Crystal; System; Theory; Remark; Result
uncovered Rh(111) surface; etch step HCl(g) → Cl (on 3 Rh) + H (on 3 Rh) (HCl breaking its H-Cl bond), simulation cell with a 0.99 nm² cross-section parallel to the surface; RPBE//r2SCAN+rVV10; "not checked against measurements; its electronic state is in doubt; r2SCAN+rVV10's magnetism here may be an artefact"; reaction energy from the separated reactants to the product -0.99 eV
the reaction cyclo[CH2CH2CH2CH2CHCH]* → cyclo[CH2CH2CH2CHCHCH]* + H* on Si-terminated Mo3Si(110); -; RPBE//rev-vdW-DF2; not checked against measurements; reaction energy with each species adsorbed separately 0.31 eV
the reaction CN* → C* + N* on Mo(110); -; RPBE//rev-vdW-DF2; not checked against measurements; reaction energy with each species adsorbed separately -0.43 eV
bare Ru(0001); "reaction Hf(NMe2)4 → Hf(NMe2)3* + NMe2* (Hf(NMe2)4 = tetrakis(dimethylamido)hafnium) at a full inhibitor layer of iodoethane (bound by EtI → C2H4* + I* + ½ H2; 2.5 per nm²), 1.57 nm² cell"; r2SCAN+rVV10; "not checked against measurements; the inhibitors move aside, over an unknown barrier"; reaction energy before product desorption, relative to the separated reactants 0.05 eV